First-principles data

At the hybrid DFT (HSE06) level, the (0001) surface of Fe3Pt in P63/mmc (10.6 Å film) (remark: doubtful: the cells may be in different spin or electronic states, so their differences needn't come from the stated change) shows a net spin moment of 2.47 μ_B/atom.
According to SevenNet-l3i5 (machine-learned potential), Al3 Co2 Pd1 in No. 123 has a C44 of 67.64 GPa, an isotropic Poisson ratio (VRH) of 0.359, a polycrystalline P-wave velocity of 6.301 km s⁻¹, a shear sound speed (polycrystalline) of 2.951 km s⁻¹ and a Debye temperature Θ_D from the average sound velocity of 424.9 K.
According to DFT (PBEsol), a Ge-on-Sc substitution (Ge_{Sc}) in rock-salt scandium monosulfide (1 out of 16) has an electronic density of states near the Fermi level (within about 0.4 eV) of 0.486 states/eV per atom.
At the DFT (r2SCAN) level, the (100) surface of YMnNiGe2 in I-4m2 (8.0 Å film) shows an average nearest-neighbor distance ⟨d_NN⟩ of 2.507 angstrom, a slab thickness between the outermost nuclei of 6.522 angstrom and a smallest interatomic separation of 2.327 angstrom.
At the PET-OMat-S (machine-learned potential) level, a neutral missing Pt atom (V_{Pt}) (site 1 of 5) in Pd1 Pt14 Ru1 in No. 123 (pure-element reservoirs, 32-atom supercell) shows a formation energy of 0.52 eV.
According to AM05, NpAl4 in Imma (remark: not the ground state) has an electronic density of states near the Fermi level (within about 0.4 eV) of 1.494 states/eV per atom, a spin polarisation near the Fermi level of 68.13 % and a maximum spin magnetic moment on a single atom of 3.593 Bohr magnetons.
According to mBEEF, a neutral O vacancy in K2TaSnO6 in Fm-3m (30-atom cell, from the pure elements) (remark: doubtful: it includes the strain energy of another functional's geometry) has a formation energy of -0.22 eV.
At the DFT (LDA) level, a Sc-on-Ca substitution (Sc_{Ca}) in a sheet of Ca1 O6 S2 (1 out of 4) shows a CBM depth below vacuum of 2.68 eV.